{"formula": "L10 PdFe", "sg": "P4/mmm", "xc": "r2SCAN", "vibrational contribution to the free energy at 50 K [meV atom⁻¹]": 30, "vibrational contribution to the free energy at 100 K [meV atom⁻¹]": 27, "vibrational contribution to the free energy at 200 K [meV atom⁻¹]": 8, "vibrational contribution to the free energy at 298 K [meV atom⁻¹]": -21, "vibrational contribution to the free energy at 600 K [meV atom⁻¹]": -154, "vibrational contribution to the free energy at 1000 K [meV atom⁻¹]": -390}
{"formula": "Ti3SnO8", "sg": "P2", "xc": "r2SCAN", "remark": "without LO-TO splitting", "highest Γ-point phonon frequency [1/cm]": 804}
{"formula": "L-Ta3LiO8", "case": "at T = 300 K", "xc": "r2SCAN", "cubic-to-harmonic force ratio in percent at classical thermal displacements": 14, "four-phonon percentage of the total scattering rate of heat-carrying phonons": 5, "coherence contribution to lattice thermal conductivity in percent": 17}
{"formula": "CuSrF5", "sg": "C2/c", "xc": "r²SCAN and HSE06", "high-frequency relative permittivity": 2.60, "lattice contribution to the static dielectric constant": 3.73, "refractive index": 1.61, "birefringence": 0.111, "below-bandgap Fresnel reflectance": 0.055, "optical polarizability [Å³ per formula unit]": 8.88}